Calculated properties

compound  space group  case  theory  remark  average electron effective mass [m0]  measured
B1 AlN  -  -1% uniaxial strain along [110]  rSCAN  -  0.40  -
LiNa2AsSe4  I-4, #82  -  PBEsol  -  1.04  -
CO2  P42/mnm, #136  at 1.5 GPa  r2SCAN+D3(BJ)  -  0.74  -
ULi4Rb2O6  P-3m1, #164  -  r²SCAN  doubtful  8.32  -
InGa7Se5S3  P3m1  -1.5% biaxial strain in the (0001) plane  rev-vdW-DF2  -  0.15  -
C3H12AlN  R3m, #160  -  rVV10  doubtful  1.75  -
CS2  Cmce  at 1 GPa  r2SCAN+rVV10  -  1.17  -
B6As  R-3m  -  MS2  -  0.33  -
MnLi2SiSe4  I-42m, #121  +2.25% biaxial strain in the (001) plane  r²SCAN  -  1.51  -
B6NP5  Pmm2  -  PBEsol  -  0.40  -
C18H14O2Se2  P-1, #2  -1.5% biaxial strain in the (010) plane  HSE06+D3(BJ)  doubtful  1.03  -
cuprite (Cu2O)  -  +6.75% shear strain between [110] and [001]  BEEF-vdW  -  0.95  unstrained Cu2O (cuprite, Pn-3m): electron mass 0.99 m_e (polaron mass, uncorrected)
Lu2SSe2  Immm  -  PBEsol  -  0.33  -
CsSbTe2  R3m, #160  -  TASK  -  0.20  -
HfZrSi2O8  Pm  -  r²SCAN  -  2.08  -
Al3Ga4P2As5  Imm2, #44  -  PBEsol  -  0.13  -
ScYO4  Cm, #8  +1% biaxial strain in the (001) plane, other dimensions held  r²SCAN  doubtful  4.20  -
CdNiF6  R-3, #148  -2% uniaxial strain along [0001]  PBEsol  doubtful  3.54  -
PtNiO4  P-3m1, #164  -2% uniaxial strain along [0001]  TM  doubtful: the gap is so narrow that the bands may be inverted  1.13  -
Bi2CN2O2  P-3m1, #164  -  mTASK  -  0.57  -
Li3AgY4Se8  P-3m1  -  LDA  -  0.41  -
α-B  -  +1.6% uniaxial strain along [11-20], other dimensions held  r²SCAN  -  0.63  unstrained B (β-rhombohedral, R-3m): electron mass 4.5 m_e
Sr2Pb4O4BrCl3  P1  -1% biaxial strain in the (001) plane  r2SCAN+rVV10  -  0.56  -
ZnPb2CdO4  Imm2, #44  at 7.5 GPa  HSE06  -  0.61  -